Simulation summary

CrRu5 (Cmmm, no. 65) by MACE-MPA-0 (machine-learned potential) -> lowest ω_opt(Γ) (< 0 if imaginary) 111.0 cm^-1
Fe2CoB2 (P4/mbm, no. 127) by SevenNet-0 (machine-learned potential) (remark: doubtful: it relaxed to a cell whose proportions differ from the given one's by over 8%) -> lowest ω_opt(Γ) (< 0 if imaginary) 124.9 cm^-1
LiPO2 (P2_1/m, no. 11) by rev-vdW-DF2 -> lowest ω_opt(Γ) (< 0 if imaginary) 97.92 cm^-1
YCuSe2 (C2/m) by HSE12s -> lowest ω_opt(Γ) (< 0 if imaginary) 66.06 cm^-1
InAlPBi (P3m1, no. 156) by PBEsol+D3 -> lowest ω_opt(Γ) (< 0 if imaginary) 32.85 cm^-1
AuGeSb (F-43m) by optB88-vdW -> lowest ω_opt(Γ) (< 0 if imaginary) 89.90 cm^-1
GdCuF6 (R-3m, no. 166) by r2SCAN -> lowest ω_opt(Γ) (< 0 if imaginary) -96.29 cm^-1
MgSn2As2 (R-3m, no. 166) by AM05 -> lowest ω_opt(Γ) (< 0 if imaginary) 68.34 cm^-1
GeH3Cl (germyl chloride) (Cmc2_1, no. 36), under an applied pressure of 1 GPa by rVV10 -> lowest ω_opt(Γ) (< 0 if imaginary) 56.11 cm^-1
AuCuS (Cmcm, no. 63) by PET-MAD-S 1.6 (machine-learned potential) -> lowest ω_opt(Γ) (< 0 if imaginary) 55.02 cm^-1
WP4 (C2/c, no. 15) by PBEsol -> lowest ω_opt(Γ) (< 0 if imaginary) 122.3 cm^-1
Ta6NiAl (Pm-3) by PET-OMat-S (machine-learned potential) -> lowest ω_opt(Γ) (< 0 if imaginary) 74.64 cm^-1
Pb3AsClBr2 (P4/mmm, no. 123) by PET-OMat-S (machine-learned potential) -> lowest ω_opt(Γ) (< 0 if imaginary) -69.07 cm^-1
Ni2AgIn2 (P3m1, no. 156) by HSE06 -> lowest ω_opt(Γ) (< 0 if imaginary) 95.99 cm^-1
RuCuCo (Pmm2, no. 25) by PET-OMat-S (machine-learned potential) -> lowest ω_opt(Γ) (< 0 if imaginary) 84.32 cm^-1
Hf3CoO (Cmcm) by PET-OMat-S (machine-learned potential) -> lowest ω_opt(Γ) (< 0 if imaginary) 61.89 cm^-1
Ag2MgSnSe2Te2 (C2) by PBEsol -> lowest ω_opt(Γ) (< 0 if imaginary) 30.44 cm^-1
SrAgGe3 (I4mm, no. 107) by PET-OMAD-S (machine-learned potential) -> lowest ω_opt(Γ) (< 0 if imaginary) 63.59 cm^-1
La2Ir3CuGa4 (P-4m2, no. 115) by PBEsol -> lowest ω_opt(Γ) (< 0 if imaginary) 44.89 cm^-1
MgHfNi4 (F-43m, no. 216) by PBEsol -> lowest ω_opt(Γ) (< 0 if imaginary) 114.6 cm^-1
Sc4AgNi2Hg (R-3m, no. 166) by PET-OMat-S (machine-learned potential) -> lowest ω_opt(Γ) (< 0 if imaginary) 44.57 cm^-1
Bi3O4Br (P4/mmm) by vdW-DF3-opt2 -> lowest ω_opt(Γ) (< 0 if imaginary) 54.20 cm^-1
La2Pt3Pd4 (Fmmm, no. 69) by PBEsol -> lowest ω_opt(Γ) (< 0 if imaginary) 27.34 cm^-1
Zr5MoCu2 (I4/mmm, no. 139) by EAM (force field) (remark: doubtful: it relaxed to a cell whose proportions differ from the given one's by over 8%) -> lowest ω_opt(Γ) (< 0 if imaginary) 113.6 cm^-1